1. Hf2GeSiO8 [C2/m, #12]: DFT (r2SCAN) directional harmonic mean hole mass ⟨1/mh*⟩⁻¹ 1.699 mₑ
2. InAlN2 [Cm, #8]: DFT (PBEsol) directional harmonic mean hole mass ⟨1/mh*⟩⁻¹ 0.470 mₑ
3. CdSn3O4 [Cm, #8]: PW91 directional harmonic mean hole mass ⟨1/mh*⟩⁻¹ 0.676 mₑ
4. BeCaO2 [I-42d, #122]: DFT (PBEsol) directional harmonic mean hole mass ⟨1/mh*⟩⁻¹ 1.259 mₑ
5. Sn2HfS6 [P-3m1, #164], -3% biaxial strain parallel to (0001), zero out-of-plane strain: GLLB-SC directional harmonic mean hole mass ⟨1/mh*⟩⁻¹ 0.431 mₑ
6. GeSi3O8 [C2, #5], at the lattice parameters of SnSi3O8: DFT (PBE) directional harmonic mean hole mass ⟨1/mh*⟩⁻¹ 2.463 mₑ
7. HfGeO4 [P-4m2]: DFT (LDA) (remark: doubtful) directional harmonic mean hole mass ⟨1/mh*⟩⁻¹ 1.646 mₑ
8. HfSiO4 [P21]: DFT (PBEsol) directional harmonic mean hole mass ⟨1/mh*⟩⁻¹ 1.729 mₑ